Calculations on I substituting for Te (6-fold site) in GeAs2Te4 in R-3m (1 in 16) with hybrid DFT (HSE06) yield a computed largest E_g near the Fermi energy of 0.586 eV and a computed energy gap between occupied and unoccupied states of 0.000 eV.